DFT results

SiIN(CH3)2* → N(CH3)2* + SiI* on the Si-terminated ZrSi2(021) surface (c < a < b) by rev-vdW-DF2 (remark: not checked against measurements) -> reaction energy with each species adsorbed separately -0.77 eV
loss of one H atom from adsorbed MoO(OH) to the surface, forming MoO2* and H*, on Si-terminated Mo5Si3(110) by rev-vdW-DF2 (remark: this method puts whole depositions too far uphill) -> reaction energy with each species adsorbed separately -0.28 eV
Ru (0001), bare, reaction AlMe2(OiPr) → AlMe(OiPr)* + Me* (AlMe2(OiPr) = isopropoxodimethylaluminium) at a full inhibitor layer of bis(dimethylamino)dimethylsilane (bound by SiMe2(NMe2)2 → SiC6H17N2* + ½ H2; 1.9 per nm²), simulation cell cross-section 1.57 nm² by optB88-vdW//r2SCAN+rVV10 (remark: not checked against measurements; the inhibitors move aside, over an unknown barrier) -> ΔE_rxn (separated reactants → adsorbed products) -0.94 eV
Ru(CO)5* dissociation to Ru(CO)4* + CO* over the Ru/Si-terminated CsCl-type RuSi(110) slab by optB88-vdW//rev-vdW-DF2 (remark: this method puts whole depositions too far uphill) -> reaction energy with each species adsorbed separately -1.57 eV
silicon (100)-(2×1) with a single fluorine on each dimer atom, etch step (*Ge)2(*GeF)SiF + F2(g) → (*Ge)2SiF2 + *GeF2 (F2 breaking the Si-Ge dimer bond; Ge in place of three of the site's Si neighbours), 1.18 nm^2 surface supercell by RPBE//r2SCAN+rVV10 (remark: not checked against measurements) -> E(product) − E(separated reactants) -6.45 eV
elementary step HCOOH* + Cl* → HCOO* + HCl* on Rh(111) by RPBE//rev-vdW-DF2 (remark: not checked against measurements) -> reaction energy with each species adsorbed separately 0.87 eV
amorphous SiO2 with 4.1 × 10¹⁴ Si-CH3 groups/cm², etch step (*O)3Si(CH3) + HF(g) + NH3(g) → (*O)3SiF + CH4(g) + NH3(g) (HF replacing CH3, with NH3 as the proton's relay), Si site with initial Si-O bond lengths of 1.61, 1.64 and 1.66 Å and Si-C of 1.84 Å, cleavage of the 1.84 Å bond, 1.45 nm² surface cell by HSE06-D3(BJ)//r2SCAN+rVV10 (remark: not checked against measurements; may include the release of crowding strain; one patch of a glass that a learned potential made; one site of one small amorphous model) -> ΔE (separated reactants → separated products) -1.55 eV, reaction energy ΔEr (free reactants to adsorbed products, desorption excluded) -1.89 eV, desorption energy E_des of both gas-phase products 0.34 eV
CHOH* dissociation to HCO* + H* at the (0001) surface of cobalt by optB88-vdW//rev-vdW-DF2 (remark: not checked against measurements) -> reaction energy with each species adsorbed separately -0.56 eV
otherwise Cl-covered Si(001)-2×1, reaction SiH2(g) → SiH2* (addition to dangling bonds; the Si atom bridges the two sites) at the two atoms of one dimer (bare Ge and bare Ge), 2.36 nm² cell by r2SCAN+rVV10 (remark: not checked against measurements; a structure isn't fully relaxed) -> energy of the product relative to the separated reactants -3.56 eV
*CH2N → *HCN + *H on t-WSi2(112) (tetragonal phase, Si-terminated) by RPBE//rev-vdW-DF2 (remark: not checked against measurements; the surface itself rearranges) -> reaction energy with each species adsorbed separately 0.27 eV
clean TiN (100) facet, reaction HfCpCl3 → Hf(C5H5)Cl2* + Cl* (HfCpCl3 = trichloro(cyclopentadienyl)hafnium), simulation cell cross-section 1.16 nm² by rev-vdW-DF2//r2SCAN+rVV10 (remark: not checked against measurements) -> ΔE_rxn (separated reactants → adsorbed products) -2.08 eV
dissociation of adsorbed AlClI3 into adsorbed AlI3 and Cl on the Al/Co-terminated CoAl(110) surface by rev-vdW-DF2 (remark: this method puts whole depositions too far uphill; an adsorbate has partly split) -> reaction energy with each species adsorbed separately -1.04 eV